Computed values

Crystal & Symmetry & Case & Functional & Result \\
\hline
C₈H₁₀N₂O₃ & #9 & - & HSE06+D3(BJ) & calculated smallest direct gap 3.663 eV \\
O₂Pb₂Se₂Zr & #139 & - & DD-RSH-CAM+SOC & calculated smallest direct gap 1.600 eV \\
Al₄GaN₅ & #87 & uniaxial strain ε = -4.5% along [100] & r²SCAN & calculated smallest direct gap 4.724 eV \\
Na2Ge2Se5 & P21/c & - & HSE06 & calculated smallest direct gap 2.838 eV; reciprocal of the direction-averaged inverse hole effective mass 3.810 m_0 \\